First-principles data

DFT-HSE06 predicts that YPdF6 (P-1) has a calculated band-gap energy of 2.8 eV. r2SCAN+rVV10 gives KAgPaTe₃ (Cmcm, No. 63) a zz component of the K electric-field-gradient tensor in its principal axis system of 0.139 ×10²¹ V/m², a (V_xx − V_yy)/V_zz at the K site of 0.95, a K NQCC (absolute value) of 0.202 MHz, a frequency of the uppermost K NQR line of 0.115 MHz, a zz component of the Ag electric-field-gradient tensor in its principal axis system of -1.60 ×10²¹ V/m² and a (V_xx − V_yy)/V_zz at the Ag site of 0.06. DFT-r2SCAN gives Rh₄Zn₃Sn (P4/mmm, No. 123) a single-crystal elastic constant C11 of 324 GPa, a single-crystal elastic constant C12 of 107 GPa, a single-crystal elastic constant C13 of 151 GPa, a single-crystal elastic constant C33 of 285 GPa, a single-crystal elastic constant C44 of 106 GPa and a single-crystal elastic constant C66 of 62.1 GPa. DFT-r2SCAN gives wurtzite-stannite Ag₂ZnSiS₄ a single-crystal elastic constant C11 of 96.3 GPa, a single-crystal elastic constant C12 of 48.6 GPa, a single-crystal elastic constant C13 of 36.4 GPa, a single-crystal elastic constant C22 of 99.6 GPa, a single-crystal elastic constant C23 of 58.2 GPa and a single-crystal elastic constant C33 of 122 GPa.